[HSE06-D3(BJ)//r2SCAN+rVV10] silicon (100)-(2×1) with a single hydrogen on each dimer atom, etch step H2O2(g) → H2O (near the surface, with no covalent bond to it) + O (on its neighbour Si and a further Si), with the surface's Si-Si parted (the first reaction of H2O2 near the Ge-Si back bond of (*Si)2(*SiH)GeH; Ge in place of the reacting Si atom), 1.18 nm^2 surface supercell (remark: not checked against measurements): adsorption energy of the reactant in the initial state, negative when bound = -0.25 eV, ΔE_rxn (separated reactants → product) = -4.79 eV